Calculated properties

The 119Sn Mössbauer spectrum of Pd8Pt2Sn (C2/m) was studied in DFT (r2SCAN), where its Sn Mössbauer shift δ (w.r.t. CaSnO3 or SnO2) equals 1.39 mm/s, its quadrupolar splitting for Sn equals 0.13 mm/s, its principal EFG component Vzz at the Sn site equals -1.54 ×10²¹ V/m² and its tin electric field gradient (EFG) asymmetry parameter equals 0.49.